Computed values

C<sub>3</sub>H<sub>2</sub>N<sub>2</sub>O<sub>3</sub> (space group P2<sub>1</sub>/c, no. 14) was studied in r²SCAN+rVV10, where its modulus of elasticity in shear equals 9.6 GPa, its elastic modulus (E) equals 25.0 GPa, its Poisson's ratio σ equals 0.31, its theoretical density equals 1.81 g/cm³, its B equals 19.1 GPa and its A<sub>U</sub> equals 5.5. Within r2SCAN meta-GGA, InMg<sub>2</sub>Sc (space group Cmcm, no. 63) is found to have an absorptive part of the interband relative permittivity at 0.5 eV of 35, an absorptive part of the interband relative permittivity at 0.75 eV of 31, an absorptive part of the interband relative permittivity at 1 eV of 28, an absorptive part of the interband relative permittivity at 1.25 eV of 28, an absorptive part of the interband relative permittivity at 1.5 eV of 32 and an absorptive part of the interband relative permittivity at 2 eV of 22. Within r2SCAN meta-GGA, YCuMgSe3 (space group Cmcm) is found to have a Mg-site V<sub>zz</sub> of -0.67 ×10²¹ V/m², an electric field gradient asymmetry η at the magnesium nucleus of 0.11, an abs(C<sub>Q</sub>) for Mg of 3.23 MHz and a maximum magnesium nuclear quadrupole resonance (NQR) frequency of 0.967 MHz. Within r²SCAN shifted to the HSE06 gap, B<sub>2</sub>CaHfO<sub>6</sub> (space group R-3, no. 148) is found to have a threshold energy for direct absorption of 1 per micrometer of 7.04 eV, a calculated absorption onset energy minus bandgap of 0.06 eV, a threshold energy for direct absorption of 10 per micrometer of 7.62 eV, a linear absorption coefficient (direct transitions, 589 nm) of 0.00 per μm and a η<sub>max</sub> of an ideal 0.5 μm thick solar cell (direct transitions only) of 0.0 %. SbScTe<sub>3</sub> (space group Pnma, no. 62) was studied in r²SCAN+rVV10, where its C11 equals 41.4 GPa, its C12 equals 22.2 GPa, its C13 equals 20.8 GPa, its C22 equals 67.1 GPa, its C23 equals 14.3 GPa and its C33 equals 33.8 GPa. Within r²SCAN+rVV10, CrS<sub>8</sub>Ti<sub>3</sub> (space group R-3m, no. 166) (remark: metallic, and in good metals electrons carry most of the heat) is found to have a K/G of 2.25, a longitudinal wave speed c<sub>L</sub> of 4.37 km s⁻¹, a S-wave velocity V<sub>S</sub> of 2.31 km s⁻¹, an average sound velocity of 2.58 km s⁻¹, a Debye temperature T<sub>D</sub> of 286 K and a minimal lattice thermal conductivity (k<sub>min</sub>) of 0.69 W m-1 K-1. Within r2SCAN meta-GGA, CuGe<sub>2</sub>Mg<sub>2</sub> (space group C2/m, no. 12) (remark: metallic, and in good metals electrons carry most of the heat) is found to have a K/G of 3.15, a longitudinal wave speed c<sub>L</sub> of 4.67 km s⁻¹, a S-wave velocity V<sub>S</sub> of 2.21 km s⁻¹, an average sound velocity of 2.48 km s⁻¹, a Debye temperature T<sub>D</sub> of 285 K and a minimal lattice thermal conductivity (k<sub>min</sub>) of 0.75 W m-1 K-1. Ba<sub>3</sub>In<sub>2</sub>Pd<sub>7</sub> (space group R-3m, no. 166) was studied in r2SCAN meta-GGA, where its modulus of elasticity in shear equals 27.6 GPa, its elastic modulus (E) equals 74.0 GPa, its Poisson's ratio σ equals 0.34, its theoretical density equals 8.75 g/cm³, its B equals 76.5 GPa and its A<sub>U</sub> equals 0.48. Within r2SCAN meta-GGA, L12 Au<sub>3</sub>Pd is found to have a reflectivity for light of wavelength 450 nm of 54 %, a reflectivity for light of wavelength 550 nm of 51 %, a reflectivity for light of wavelength 633 nm of 59 % and a reflectivity for light of wavelength 650 nm of 60 %. Br<sub>8</sub>CrCsZn<sub>2</sub> (space group R-3, no. 148) was studied in r²SCAN+U+rVV10, where its average Cs Bader charge equals 0.86 e, its average Zn Bader charge equals 1.02 e, its average Cr Bader charge equals 1.50 e and its average Br Bader charge equals -0.55 e. Within r²SCAN+rVV10, C<sub>5</sub>H<sub>4</sub>O<sub>2</sub>N<sub>2</sub> (space group P2<sub>1</sub>, no. 4) is found to have a ΔH<sub>f</sub> of -0.3 eV atom⁻¹. Within r2SCAN meta-GGA, Gd4RhCd (space group F-43m) is found to have a Gd–Rh nearest-neighbor distance of 2.83 Å, a distance between nearest cadmium atoms of 3.09 Å and a Gd–Cd nearest-neighbor distance of 3.31 Å. In<sub>3</sub>O<sub>7</sub>Ta (space group P-1, no. 2) was studied in r²SCAN shifted to the HSE06 gap, where its refractive index n for 589 nm light polarised at 37° to the c axis equals 2.11, its index of refraction at 589 nm along a principal axis tilted 47° from b equals 2.17 and its index of refraction at 589 nm along a principal axis tilted 34° from a equals 2.22. Ga<sub>2</sub>La<sub>3</sub>Zn<sub>9</sub> (space group Immm, no. 71) was studied in r2SCAN meta-GGA, where its mean atoms-in-molecules (AIM) basin volume for La equals 22.4 Å3, its mean atoms-in-molecules (AIM) basin volume for Zn equals 18.5 Å3 and its mean atoms-in-molecules (AIM) basin volume for Ga equals 20.5 Å3. Within r²SCAN+rVV10, AuK<sub>5</sub>O<sub>2</sub>Po (space group P4/mmm, no. 123) is found to have an average K Bader charge of 0.78 e, an average Au Bader charge of 0.01 e, an average Po Bader charge of -1.47 e and an average O Bader charge of -1.23 e. Within r2SCAN meta-GGA, Sc4MgRhIr2 (space group R-3m) is found to have a N(E<sub>F</sub>) of 0.31 per eV per atom. C30H16Cl2CuN4O4 (space group P-1) was studied in r²SCAN+rVV10, where its saturation magnetization equals 0.020 T. Ba<sub>2</sub>Bi<sub>2</sub>Cd (space group Ibam, no. 72) was studied in r²SCAN+rVV10, where its barium 5p occupation number per atom equals 6.0, its occupied Ba 5p band centre relative to the VBM equals -13.95 eV, its cadmium 4d occupation number per atom equals 10, its occupied Cd 4d band centre relative to the VBM equals -9.11 eV, its bismuth 6s occupation number per atom equals 1.9 and its occupied Bi 6s band centre relative to the VBM equals -10.30 eV. Ga<sub>2</sub>NiSc<sub>8</sub> (space group C2/m, no. 12) was studied in r2SCAN meta-GGA, where its magnetic moment per atom equals 0.0 μB/atom. Within r²SCAN shifted to the HSE06 gap, Fr<sub>3</sub>H<sub>6</sub>Ir (space group Fm-3m, no. 225) is found to have a threshold energy for direct absorption of 10 per micrometer of 4.81 eV, a linear absorption coefficient (direct transitions, 589 nm) of 0.00 per μm and a η<sub>max</sub> of an ideal 0.5 μm thick solar cell (direct transitions only) of 0.0 %. AgBaO<sub>8</sub>W<sub>2</sub> (space group P-1, no. 2) was studied in r2SCAN meta-GGA, where its C24 equals 20.3 GPa, its C25 equals -19.5 GPa, its C26 equals 8.2 GPa, its C34 equals 10.6 GPa, its C35 equals 10.6 GPa and its C36 equals 6.9 GPa. Au<sub>2</sub>Cu<sub>5</sub>Zn (space group I4/mmm, no. 139) was studied in r2SCAN meta-GGA (remark: elastically unstable), where its C11 equals 241 GPa, its C12 equals 63.1 GPa, its C13 equals 150 GPa, its C33 equals 176 GPa, its C44 equals 82.1 GPa and its C66 equals -5.1 GPa. CS<sub>5</sub>Sc<sub>5</sub> (space group C2/m, no. 12) was studied in r2SCAN meta-GGA, where its scandium 3d occupation number per atom equals 1.7, its carbon 2p occupation number per atom equals 3.5, its band center ε_2p − E<sub>F</sub> of occupied C states equals -2.39 eV, its sulfur 3p occupation number per atom equals 4.8 and its band center ε_3p − E<sub>F</sub> of occupied S states equals -4.32 eV. Within r²SCAN+rVV10, CsLiSnS2 (space group C2/m) is found to have a m<sub>h</sub>* (3° from c*) of 0.80 mₑ, a m<sub>h</sub>* (3° from a) of 2.1 mₑ and a hole mass along the b-axis of 6.6 mₑ.